Simulation summary

Formula & Symmetry & System & Method & Result \\
\hline
ordered Hf$_{0.5}$Ti$_{0.5}$N & Pmmn, #59 & ε$_{biax}$ = -2% in the (001) plane & DFT (PBEsol) & density of states within about 0.2 eV of the Fermi level 0.356 states/eV per atom \\
SnP$_3$ & R$\bar{3}$m, #166 & +1.5% strain applied along the [0001] axis & DFT (PBE) & density of states within about 0.2 eV of the Fermi level 0.234 states/eV per atom; energy relative to the unstrained cell 0.517 meV/atom; uniaxial stress, positive in tension 0.473 GPa \\